First-principles data

Q: What does HSE06 hybrid DFT give for ordered Hf₀.₅Zr₁.₅Ni₂GaSb [No. 5]?
A: The average nearest-neighbor distance around Zr (CN = 10) is 2.829 angstrom and the average nearest-neighbor distance around Hf (CN = 10) is 2.822 angstrom.

Task: estimate the r2SCAN meta-GGA result for a neutral Sn-on-Ge antisite (site 2 of 6) in SnGe3 [P3m1] (32-atom cell).
Answer: electronic density of states near the Fermi level (within about 0.4 eV) 0.156 states/eV per atom

Q: What does MEAM (force field) give for Fe₂Ni₃ [No. 12]?
A: The cell volume per atom is 11.4 Å³/atom.

Q: What does LAK give for Si2AsNO [P21] (remark: doubtful: the cell and its end members may not have kept one structure)?
A: The alloy formation enthalpy from the Cmc21 parent compounds Si₂N₂O and Si₂As₂O is 184.3 meV per atom.

Task: estimate the PET-OMat-S (machine-learned potential) result for a neutral Li interstitial in Ga3AsSb2 [Pmm2] (24-atom cell, from the pure elements).
Answer: formation energy -0.41 eV

Q: What does r2SCAN meta-GGA give for CuIr₂Sc₃ [No. 123]?
A: The lattice parameter along the a axis is 3.162 angstrom, the lattice constant c is 10.04 angstrom, the ρ_calc is 9.640 g/cc, the average nearest-neighbor distance ⟨dNN⟩ is 2.780 angstrom and the minimum interatomic distance is 2.767 angstrom.

Q: What does GAM give for S at the Te position (S_{Te}) (next to 3 Pb and 3 Sn) in MgPb₃Sn₂Te₆ [No. 2] (1/18 substitution) (remark: doubtful: it includes the strain energy of another functional's geometry)?
A: The substitutional energy is -0.26 eV.

Task: estimate the r2SCAN meta-GGA result for Ga₂IrSc (001) [No. 11] (14.4 Å slab).
Answer: electronic density of states near the Fermi level (within about 0.2 eV) 0.521 states/eV per atom

Q: What does HSE06 hybrid DFT give for Ga₂HgS₂Se₂ [No. 1]?
A: The lattice parameter along the a axis is 5.694 angstrom, the cell length b is 5.730 angstrom and the lattice constant c is 6.608 angstrom.

Task: estimate the HISS result for Zn substituting for Cd in Ag2CdSnSe4 [Pm] (1 in 4).
Answer: calculated largest eigenvalue gap in the neighborhood of the Fermi level 0.300 eV and calculated highest occupied to lowest unoccupied eigenvalue gap 0.300 eV

Task: estimate the r2SCAN meta-GGA result for a neutral Sb vacancy in Cs2SnSb2 [C2/c] (30-atom cell, from the pure elements).
Answer: formation energy 1.21 eV

Q: What does r2SCAN+SOC give for Ti at the Nb position (Ti_{Nb}) in CGaNb₂ MAX phase (1/16 substitution)?
A: The electronic density of states near the Fermi level (within about 0.4 eV) is 0.384 states/eV per atom.